Simulation summary

Crystal	Case	Functional	Remark	Integrated IR intensity of a single line as high as the loss peak, per cell [km/mol]
amorphous SiO2 slab bearing 4.1 OH per square nanometer of surface	loss peak (mostly the O-H stretch of OH bonded to Hf and Si) in the infrared difference spectrum (after less before, reacting groups only, field normal to the surface, 20 cm-1 line width) of the step O-H* + O-Hf(OMe)3* → (O)2Hf(OMe)2* + MeOH (earlier: Hf(OMe)4 monomer binds at O-H and loses OMe as MeOH), cell covering 1.5 square nanometres	r2SCAN+rVV10	not checked against measurements; one small patch, and a learned potential made the glass; the product may have lower forms	5.1
bare TiO2(101) (anatase)	loss peak (mostly the Mo-O stretch of O bonded to Mo) in the infrared difference spectrum (after less before, reacting groups only, field normal to the surface, 20 cm-1 line width) of the step MoO2Cl* → MoO2* + Cl* (earlier: MoO2Cl2 dissociates at its bond to Cl), cell covering 1.2 square nanometres	r2SCAN+rVV10	not checked against measurements; the product may have lower forms	5.4
β-Si3N4(0001) surface terminated with 6.0 NH2 and 6.0 NH per nm²	loss peak (mostly the N-H stretch of hydrogen-bonded NH2 bonded to Hf and Si) in the infrared difference spectrum (after less before, reacting groups only, field normal to the surface, 20 cm-1 line width) of the step N-HfCl(NH2)2* + NH3 → N-Hf(NH2)3* + HCl (earlier: HfCl4 binds at N-H and loses Cl as HCl, then NH3 replaces the grafted group's Cl with NH2, releasing HCl (twice)), cell covering 1.5 square nanometres	r2SCAN+rVV10	not checked against measurements; the product may have lower forms	13
hydroxylated α-Al2O3(0001), with 15.3 bridging OH per nm²	loss peak (mostly the O-H stretch of OH bonded to two Al; the higher in wavenumber of 2 such) in the infrared difference spectrum (after less before, reacting groups only, field normal to the surface, 20 cm-1 line width) of the step O-H* + HfBr4 → O-HfBr3* + HBr, 1.4 nm² cell	r2SCAN+rVV10	not checked against measurements; the product may have lower forms	25
clean Ir(111) surface	loss peak (mostly the umbrella of CH3 bonded to N) in the infrared difference spectrum (after less before, reacting groups only, field normal to the surface, 20 cm-1 line width) of the step SiMe3* → SiMe2* + Me* (earlier: SiMe3(NMe2) dissociates at its bond to NMe2), cell covering 1.0 square nanometres	r2SCAN+rVV10	not checked against measurements; the product may have lower forms	2.2
clean Ru(0001) surface	loss peak (mostly the C-H stretch of CH3 bonded to N; the 2nd highest in wavenumber of 3 such) in the infrared difference spectrum (after less before, reacting groups only, field normal to the surface, 20 cm-1 line width) of the step NMe2* → NMe* + CH3* (earlier: NMe2 is adsorbed alone), cell covering 1.0 square nanometres	r2SCAN+rVV10	not checked against measurements; the product may have lower forms	7.6